Relaxed structures from a DFT study of the aqueous cleavage of the Si-O bond of Si(OSiH3)2(CH3)-OSiH3 (a cluster model of a low-k organosilicate) by water (helped by acetic acid); 3 further explicit waters

They can include metastable forms and fragments. Learned potentials proposed many of the starting structures.

The reactants' complex (3 C, 24 H, 9 O and 4 Si atoms, singlet), relaxed in B3LYP-D4 in a continuum of water:
40
pbc="F F F"
C 1.22 0.902 -3.058
Si -0.055 0.692 -1.751
O 0.096 1.828 -0.574
Si 1.094 3.06 -0.091
O -1.554 0.84 -2.38
Si -3.135 0.391 -2.295
O 0.051 -0.76 -1.011
Si 0.006 -2.391 -1.233
O -0.182 0.699 3.293
C 3.344 -0.678 0.305
C 2.2 -0.699 1.276
O 1.614 -1.734 1.6
O 1.89 0.488 1.751
O -2.856 -1.113 1.403
O -0.743 -1.989 2.936
O -2.006 1.499 1.392
H 1.098 0.134 -3.839
H 2.231 0.801 -2.632
H 1.138 1.893 -3.531
H 0.847 3.312 1.343
H 2.51 2.705 -0.333
H 0.758 4.276 -0.872
H -3.683 0.366 -3.671
H -3.889 1.367 -1.474
H -3.244 -0.958 -1.687
H 1.383 -2.924 -1.34
H -0.699 -3.016 -0.094
H -0.728 -2.692 -2.489
H -0.479 -0.227 3.424
H -0.857 1.077 2.673
H 3.112 0.013 -0.519
H 3.536 -1.683 -0.089
H 4.243 -0.293 0.81
H -2.348 0.578 1.285
H 1.079 0.493 2.375
H -2.9 -1.594 0.563
H -0.745 -2.787 3.485
H 0.13 -1.969 2.472
H -1.362 1.619 0.669
H -2.116 -1.53 1.905

The products' complex (3 C, 24 H, 9 O and 4 Si atoms, singlet), relaxed in B3LYP-D4 in a continuum of water:
40
pbc="F F F"
C 0.621 1.844 2.62
Si 0.158 1.069 1.014
O 0.058 2.18 -0.178
Si 0.862 3.185 -1.203
O 1.258 -0.065 0.592
Si 2.656 -0.874 0.882
O -1.203 -2.137 1.998
Si -0.442 -2.454 3.435
O -0.413 -3.219 -0.267
C 1.446 -1.019 -2.676
C 0.039 -0.517 -2.542
O -0.175 0.636 -3.14
O -0.852 -1.119 -1.942
O -1.328 0.37 1.066
O -3.472 1.127 -0.424
O -2.573 1.588 -2.922
H -0.109 2.617 2.908
H 1.616 2.315 2.555
H 0.652 1.085 3.419
H -0.072 3.629 -2.259
H 2.025 2.489 -1.803
H 1.346 4.368 -0.448
H 3.153 -0.567 2.245
H 3.674 -0.466 -0.115
H 2.402 -2.329 0.76
H -1.219 -1.756 4.484
H 0.95 -1.937 3.425
H -0.409 -3.913 3.704
H -0.508 -2.481 -0.921
H -0.882 -2.591 1.158
H 1.639 -1.248 -3.737
H 1.594 -1.923 -2.074
H 2.153 -0.233 -2.376
H 0.537 -3.412 -0.241
H -3.196 1.15 -3.521
H -1.376 -0.554 1.426
H -1.141 0.953 -3.036
H -3.839 1.916 0.002
H -2.93 1.43 -2.006
H -2.7 0.865 0.137

An intermediate (3 C, 24 H, 9 O and 4 Si atoms, singlet), relaxed in B3LYP-D4 in a continuum of water:
40
pbc="F F F"
C 2.799 0.797 1.432
Si 0.98 0.513 1.14
O 0.293 1.115 -0.281
Si -0.221 2.678 -0.547
O 0.127 -0.689 1.906
Si -1.102 -0.644 3.002
O 0.328 1.797 2.102
Si 0.65 2.82 3.326
O 0.077 -3.259 -0.183
C -2.208 -1.439 -3.649
C -1.1 -0.665 -3.004
O -0.096 -0.278 -3.592
O -1.301 -0.439 -1.712
O 1.602 -1.048 -0.025
O 2.416 -0.244 -2.458
O -2.497 -2.317 0.027
H 3.007 1.748 1.943
H 3.209 -0.021 2.047
H 3.352 0.791 0.48
H 0.816 3.654 -0.144
H -0.436 2.769 -2.011
H -1.499 2.969 0.14
H -1.487 -2.048 3.275
H -0.673 -0.015 4.276
H -2.277 0.09 2.472
H 1.467 2.169 4.385
H 1.392 4.015 2.842
H -0.63 3.273 3.927
H 0.155 -3.692 -1.046
H -0.878 -3.02 -0.101
H -3.177 -0.97 -3.421
H -2.224 -2.453 -3.217
H -2.055 -1.502 -4.732
H -0.561 0.073 -1.269
H 0.991 -1.828 -0.127
H 1.927 -0.786 -0.928
H 1.533 -0.136 -2.879
H 2.772 0.655 -2.383
H -3.182 -2.84 -0.415
H -2.288 -1.594 -0.597

An intermediate (3 C, 24 H, 9 O and 4 Si atoms, singlet), relaxed in B3LYP-D4 in a continuum of water:
40
pbc="F F F"
C 1.329 -0.299 1.64
Si 1.114 0.217 -0.145
O 2.311 1.125 -0.913
Si 3.893 1.495 -0.697
O 0.321 1.811 0.389
Si 0.478 3.276 -0.339
O 1.781 -1.305 -0.819
Si 2.402 -1.612 -2.302
O -3.583 -1.869 -0.267
C -3.914 0.928 2.276
C -2.721 1.092 1.383
O -1.68 1.647 1.953
O -2.705 0.713 0.204
O 0.559 -3.491 0.206
O -1.269 -2.419 -1.27
O -0.332 -0.116 -0.992
H 1.884 -1.239 1.757
H 1.853 0.494 2.198
H 0.341 -0.417 2.115
H 4.667 0.303 -0.268
H 4.433 2.002 -1.981
H 4.049 2.542 0.344
H 1.782 3.925 -0.053
H -0.592 4.153 0.206
H 0.303 3.199 -1.812
H 2.419 -3.084 -2.503
H 1.591 -0.999 -3.388
H 3.795 -1.114 -2.443
H -4.314 -1.934 -0.902
H -2.205 -2.309 -0.875
H -4.089 1.848 2.852
H -3.697 0.122 2.996
H -4.802 0.661 1.691
H -0.868 1.7 1.31
H 0.422 -3.406 1.162
H 1.124 -2.714 -0.051
H -3.442 -0.904 -0.123
H -0.69 -2.968 -0.639
H -0.843 -1.456 -1.215
H -1.109 0.399 -0.684
